Compound, Symmetry, Method, Remark, Result
Tl2ZnSiTe4, I-42m, HSE06, -, theoretical Eg^dir 0.88 eV
Ti2SiC3, "R3m, no. 160", r2SCAN, the magnetic order is undecided, largest atomic magnetic moment 0.18 μ_B; magnetization 0.04 T; unsigned degree of spin polarisation at EF 4 %; energy gain of the FM state over the most stable alternative spin configuration 0.0 meV per magnetic atom